We ran PBE on a free-standing 2D crystal of ordered SnTe0.125S0.375Se0.5 (remark: doubtful: it includes the strain energy of another functional's geometry) and found that its E_mix (reference: Sn2SSe and Sn2TeSe sheets of the same type) is 0.633 meV/atom.